First-principles data

crystal & case & method & remark & core-level Cl 2p3/2 binding-energy shift (relative to Cl bonded to Ti in gaseous TiCl4, after adding the adsorbate-free surface's work function) [eV] \\
\hline
bare Rh(111) & Cl atom (bonded to Ti, and to 2 Rh of the surface; one of 2 alike) of intact adsorbed TiCl4, coverage 1.01 per nm² & PBEsol ΔSCF on r2SCAN+rVV10 geometries & not checked against measurements & -1.98 \\